First-principles data

compound & space group & functional & result \\
\hline
ZnAs$_{2}$ & #98 & r2SCAN+rVV10 & magnetization M 0.0 μ_B/atom \\
BiIn$_{2}$As & #115 & r2SCAN+rVV10 & average volume per atom 33 Å³/atom \\